Calculated properties

Crystal  Case  Method  Remark  C_Q (e²qQ/h) of ¹⁷O [MHz]  Quadrupolar asymmetry
amorphous InGaZnO4  O atom (neighbours Zn at 1.99 Å (which has 4 O), In at 2.15 Å (4 O), In at 2.18 Å (5 O), In at 2.34 Å (6 O); 1.94 Å from the defect) at an O vacancy (charge +2; the missing O was bonded to 2 In and 2 Zn; nearest metals Zn at 2.0 Å, In at 2.2 Å, In at 2.5 Å, Zn at 2.6 Å and Ga at 3.1 Å)  HSE06 on r2SCAN geometries  such values missed their lab check; a learned potential made the glass; includes a lasting rearrangement of the glass  3.09  0.18